Calculated properties

Task: estimate the SevenNet-0 (machine-learned potential) result for CoCu4In (F-43m) (+0.8% biaxial strain in the (001) plane).
Answer: strain energy Es 0.560 meV/atom and ⟨σ∥⟩ (tension positive) 0.826 GPa

Task: estimate the optB88-vdW result for Pt2GeSn (Fdd2) (remark: doubtful: it includes the strain energy of another functional's geometry).
Answer: enthalpy of formation -0.46 eV atom⁻¹

Task: estimate the rev-vdW-DF2 result for C10HgMn2O10 (P-1).
Answer: hole conductivity effective mass (directional harmonic mean) 3.816 m_e

Task: estimate the r2SCAN meta-GGA result for WNi2Si2 (I4/mmm).
Answer: volume 12.2 Å^3/atom

Q: What does DFT-LDA give for RhIn3 (Pnma) (at 4 GPa) (remark: doubtful: it includes the strain energy of another functional's geometry)?
A: The ΔH relative to P42/mnm is -30.64 meV/atom.

Task: estimate the rev-vdW-DF2 result for N (Immm) (at 4.5 GPa).
Answer: absorption edge at α = 10 μm⁻¹ 6.872 eV, reflectivity at 589 nm 5.714 %, n(589 nm) 1.628, optical extinction coefficient at a wavelength of 589 nm 0.000, n(193 nm) 2.007 and optical extinction coefficient at a wavelength of 193 nm 0.000
Experimentally, N2 (solid) at ambient pressure has a refractive index of 1.22 (at 488 nm, 60 K).

Task: estimate the EAM (force field) result for MgFe2Pd9 (I4/mmm) (I4/mmm order with 56% unlike pairs).
Answer: volume 14.7 Å^3/atom

Q: What does PET-OMAD-S (machine-learned potential) give for RbKHgSb (P-3m1)?
A: The frequency of the lowest Γ-point optical mode (negative values denote imaginary frequencies) is 24.45 cm⁻¹.